Computed values

formula	space group	theory	result	experiment
RhLaPH	I4_1md	DFT (r2SCAN)	calculated bandgap energy 0.00 eV	-
epsilon-TaN	P-62m	DFT-PBE	elastic shear modulus 184.9 GPa; Young's modulus of elasticity 462 GPa	Young's modulus 575.65 GPa (ε, 293 K)
CdNa2Se2	P2_1/m	r2SCAN+rVV10	average volume per atom 25.2 Å³/atom	-
TaMnBe	Amm2	DFT (r2SCAN)	largest local moment 2.85 μ_B; net magnetization 0.00 T; unsigned degree of spin polarisation at EF 0.0 %	-
FeSr2SbO6	P2_1/c	hybrid DFT (HSE06)	Eg^HSE06 2.37 eV	-
MnCuRb2F6	I4/mmm	r2SCAN+U	average volume per atom 14.6 Å³/atom	-
PtCoO2 delafossite	-	r2SCAN+U	elastic shear modulus 119 GPa; Young's modulus of elasticity 311 GPa	-
RuV2O6	P42/mnm	r2SCAN+U	ΔHf -2.05 eV atom⁻¹	-